DFT results

ωB97M-V//ωB97X-D3(BJ) run on gas-phase dissociation SiCl3(Me-amd)⁻ → SiCl3 + Me-amd⁻, Me-amd: N,N'-dimethylacetamidinato (remark: not checked against measurements) finished: dissociation energy D_0 = 3.03 eV
ωB97M-V//ωB97X-D3(BJ) run on the gas-phase dissociation BMe2(NMe3)⁺ → BMe(NMe3) + CH3⁺ (remark: not checked against measurements) finished: dissociation energy D_0 = 9.28 eV
ωB97M-V//ωB97X-D3(BJ) run on cleavage of an isolated Bi(SiH₃)⁻ ion into Bi⁻ and neutral SiH₃ (remark: not checked against measurements) finished: dissociation energy D_0 = 2.55 eV
ωB97M-V//ωB97X-D3(BJ) run on gas-phase reaction BCl₂I⁻ → BCl₂ + I⁻ (remark: not checked against measurements) finished: dissociation energy D_0 = 1.22 eV
ωB97M-V//ωB97X-D3(BJ) run on the gas-phase dissociation Te(SiMe3)⁻ → Te + SiMe3⁻ (remark: not checked against measurements) finished: dissociation energy D_0 = 4.18 eV
ωB97M-V//ωB97X-D3(BJ) run on reaction GeH(OH)⁺(g) → Ge(OH)⁺(g) + H(g) (remark: not checked against measurements) finished: dissociation energy D_0 = 0.60 eV
ωB97M-V//ωB97X-D3(BJ) run on formation of O⁺ and RuCl₄ by cleavage of the rearranged molecular ion RuOCl₄⁺ in the gas phase (remark: not checked against measurements; a ground state's spin is unsure) finished: dissociation energy D_0 = 6.59 eV
ωB97M-V//ωB97X-D3(BJ) run on gas-phase dissociation W(CO)4(NCMe)⁺ → W(CO)4 + MeCN⁺, NCMe: acetonitrile (remark: not checked against measurements; far from the other functionals) finished: dissociation energy D_0 = 6.60 eV